Crystal	Space group	Method	Remark	Bulk modulus [GPa]
Sr2GeSiN4	I-4	PBEsol	-	127
Ti2W2Si3Ge	Pm	PBEsol	-	179
Zr2HfS4Se2	P-3m1	optB88-vdW	-	39
GaInB2N4	Amm2	PET-MAD-S 1.6 (machine-learned potential)	-	233
Ba2OTe	P4/nmm	PBEsol	-	39
W2NbSi6	C222	PBEsol	-	218
W2TaVC4	R-3m	PBEsol	-	359
Ni2Pd5Ag3	Pm	SevenNet-0 (machine-learned potential)	-	137
Co3Ni2Ag	P4/mmm	EAM (force field)	doubtful: it relaxed to a cell whose proportions differ from the given one's by over 8%	153
Zn2HgCdTe2Se2	P2	PBE0	-	49
Sn8AuAgIr2	I4/mmm	PBEsol	-	94
CuNb5	P4/mmm	PBEsol	-	184
Ni3Pt3Ge2Si	P-62m	MACE-MPA-0 (machine-learned potential)	-	176
PbAg2Br4	C2/m	HSE06	doubtful: the cell is unstable against strain in DFT	10
BaNa4P2	R-3m	PET-MAD-S 1.6 (machine-learned potential)	-	31
Ru7Nb	Cmm2	PBEsol	-	319